First-principles data

r2SCAN meta-GGA predicts that a Ga atom (bonded to 4 O; 3.40 Å from the defect) at interstitial H (charge -1; as H on metal; nearest metals Ga at 1.5 Å, Ga at 2.8 Å, Ga at 3.1 Å, Ga at 3.3 Å and In at 3.4 Å) in amorphous In-Ga oxide (In:Ga = 1:5) (remark: such values missed their lab check; a learned potential made the glass; usually not the lowest form at this charge) has a quadrupole coupling C_Q of ⁷¹Ga of -19.8 MHz and a field-gradient asymmetry η of 0.71.